{"compound": "CaScZn4", "space_group": "Pmmm", "method": "r2SCAN", "heat of formation [eV per atom]": -0.32}
{"compound": "tungsten gallium phosphide (W2GaP)", "space_group": "P4mm", "method": "PBEsol", "heat of formation [eV per atom]": -0.15}
{"compound": "barium iridium germanide (BaIrGe)", "space_group": "P4/nmm", "method": "HSE06", "heat of formation [eV per atom]": -0.70}
{"compound": "hafnium zirconium arsenide (HfZr5As8)", "space_group": "I-4", "method": "PET-OMAD-S (machine-learned potential)", "heat of formation [eV per atom]": -0.96}
{"compound": "strontium magnesium copper silicide (SrMgCuSi2)", "space_group": "I-4m2", "method": "PBEsol", "heat of formation [eV per atom]": -0.35}
{"compound": "ZrPt2Ni intermetallic", "space_group": "P4/mmm", "method": "r2SCAN", "heat of formation [eV per atom]": -0.92}
{"compound": "Sr2Al3Zn intermetallic", "space_group": "R-3m", "method": "PBEsol+D3(BJ)+SOC", "remark": "doubtful: it includes the strain energy of another functional's geometry", "heat of formation [eV per atom]": -0.25}
{"compound": "LaSc3 intermetallic", "space_group": "P-6m2", "method": "rev-vdW-DF2", "remark": "doubtful: it includes the strain energy of another functional's geometry", "heat of formation [eV per atom]": 0.08}